Q: What does TM give for Fe$_{3}$CoPt$_{2}$ [P2/m] (-2.4% biaxial strain in the (010) plane)?
A: The net spin moment is 1.8 μ_B/atom.

Q: What does HSE06 give for Co$_{7}$Ni$_{2}$ [P$\bar{3}$1m]?
A: The mean atomic volume is 12 Å³/atom.

Q: What does vdW-DF2 give for MnCoPtNi [Pmmm]?
A: The near-Fermi-level density of states (DOS, window half-width ≈ 0.2 eV) is 1.229 states/eV per atom, the spin polarization near the Fermi level is 17.66 % and the max. atomic spin moment m$_{s}$ is 2.918 μB.

Task: estimate the RPA@r²SCAN result for SrO4 [P2/m].
Answer: E$_{form}$ -1.0 eV/atom

Task: estimate the PBEsol result for ZrMoCN [P3m1].
Answer: mean atomic volume 11 Å³/atom

Task: estimate the r²SCAN result for Ag$_{4}$Si$_{3}$ [I4mm] (on the lattice of Ag4Al3).
Answer: calculated band gap E$_{g}$ 0.0 eV

Q: What does r²SCAN+D3(BJ) give for TiW$_{2}$Ga$_{3}$ [Cmmm]?
A: The mean atomic volume is 15 Å³/atom.

Q: What does MACE-MPA-0 (machine-learned potential) give for RbCuFeTe$_{2}$ [I$\bar{4}$m2] (remark: not the ground state)?
A: The compression modulus is 24 GPa.

Task: estimate the PBEsol result for Ca$_{4}$NiSe$_{5}$ [R$\bar{3}$m].
Answer: calculated band gap E$_{g}$ 0.5 eV

Q: What does r²SCAN+rVV10 give for NbFe2 [Fd-3m] (on the lattice of LuFe2)?
A: The near-Fermi-level density of states (DOS, window half-width ≈ 0.2 eV) is 1.070 states/eV per atom, the spin polarization near the Fermi level is 45.97 % and the max. atomic spin moment m$_{s}$ is 2.572 μB.

Q: What does GW (G0W0 from PBE) give for carbon diselenide [Pa$\bar{3}$] (at 2 GPa)?
A: The calculated lowest direct band-gap energy E$_{dir}$ is 3.660 eV.

Task: estimate the OFR2 result for NiCu$_{3}$ [Pmm2].
Answer: near-Fermi-level density of states (DOS, window half-width ≈ 0.2 eV) 0.577 states/eV per atom and average band velocity magnitude at E$_{F}$ 4.431 10⁵ m/s

Q: What does TASK give for graţianite (MnBi$_{2}$S$_{4}$) (spins ferromagnetic)?
A: The net spin moment is 0.7 μ_B/atom.

Task: estimate the r²SCAN+rVV10+SOC result for ScInS2 [P63/mmc] (+1% biaxial strain in the (10-10) plane).
Answer: electron effective mass 0.43 mₑ

Q: What does PBEsol+SOC give for Mn$_{2}$HgC [R$\bar{3}$m] (spins parallel)?
A: The near-Fermi-level density of states (DOS, window half-width ≈ 0.4 eV) is 0.536 states/eV per atom, the max. atomic spin moment m$_{s}$ is 2.228 μB and the magnitude of the largest atomic orbital magnetic moment is 0.010 μB.

Task: estimate the LAK result for TaV$_{2}$Ge$_{2}$ [P4/mbm].
Answer: calculated band gap E$_{g}$ 0.0 eV

Q: What does PBEsol give for TiNbNi$_{2}$Cd$_{2}$ [P$\bar{3}$m1]?
A: The E$_{form}$ is -0.1 eV/atom.

Q: What does HSE06 give for CsLiZrF6 [P-31c]?
A: The calculated band gap E$_{g}$ is 9.2 eV.

Q: What does PBE0 give for rubidium hydrogen selenide [P2$_{1}$/m]?
A: The Debye temperature Θ$_{D}$ from the average sound velocity is 131.4 K.

Task: estimate the PBEsol+DMFT result for manganese distannide [I4/mcm] (+1.6% uniaxial strain along [001]).
Answer: long-time d-shell moment in the paramagnet (maximum over sites) 2.231 μB and maximum instantaneous local moment of a d shell 2.788 μB

Task: estimate the PBEsol result for Ag2PbSiSe2Te2 [C2].
Answer: electron effective mass 0.31 mₑ

Q: What does SevenNet-0+D3(BJ) (machine-learned potential) give for CdInAsTe [R3m]?
A: The mean atomic volume is 31 Å³/atom.

Q: What does HSE06 give for bismuth tungstate [Aea2] (-4.5% biaxial strain in the (001) plane)?
A: The longest O–neighbour distance in the first coordination sphere is 2.824 Å and the strain perpendicular to the (001) plane is 1.801 %.

Task: estimate the Stillinger-Weber (force field) result for Zn7S3Se4 [Imm2] (+0.5% biaxial strain in the (001) plane).
Answer: mean atomic volume 22 Å³/atom

Task: estimate the PBEsol+DMFT result for Co$_{4}$AuSn$_{5}$ [P4/mmm] (on the lattice of Co4AuGa5).
Answer: long-time d-shell moment in the paramagnet (maximum over sites) 0.174 μB, maximum instantaneous local moment of a d shell 1.239 μB and mass enhancement factor 1.283

Q: What does MACE-MPA-0 (machine-learned potential) give for CoAuCuBi3 [P-3m1] (remark: without LO-TO splitting)?
A: The ω$_{max}$(Γ) is 168 1/cm.

Task: estimate the r²SCAN result for NbMo2CrN2 [P4mm] (+1% biaxial strain in the (001) plane) (remark: doubtful).
Answer: near-Fermi-level density of states (DOS, window half-width ≈ 0.2 eV) 0.450 states/eV per atom, spin polarization near the Fermi level 18.17 %, max. atomic spin moment m$_{s}$ 2.820 μB, E$_{strained}$ − E$_{unstrained}$ 3.131 meV per atom and avg. in-plane stress (+ = tension) 4.350 GPa

Q: What does r²SCAN give for BeHgSiSe$_{4}$ [I$\bar{4}$]?
A: The Voigt–Reuss–Hill shear modulus is 25.51 GPa, the Young's modulus E in the Hill approximation is 64.65 GPa, the c$_{11}$ is 69.04 GPa, the c$_{12}$ is 30.13 GPa and the c$_{13}$ is 37.78 GPa.

Task: estimate the r²SCAN result for ordered Ba$_{0.5}$Sr$_{0.5}$AuSH [P4mm].
Answer: electron effective mass 0.27 mₑ

Task: estimate the HSE06 result for AuInO2 [P63/mmc] (remark: doubtful: it includes the strain energy of another functional's geometry).
Answer: E$_{form}$ -1.0 eV/atom

Task: estimate the r²SCAN result for Co2Pt2Fe [Imm2].
Answer: near-Fermi-level density of states (DOS, window half-width ≈ 0.2 eV) 0.701 states/eV per atom, spin polarization near the Fermi level -59.28 % and max. atomic spin moment m$_{s}$ 3.077 μB

Task: estimate the r²SCAN result for PtSc$_{2}$SnO$_{6}$ [R3].
Answer: near-Fermi-level density of states (DOS, window half-width ≈ 0.2 eV) 0.677 states/eV per atom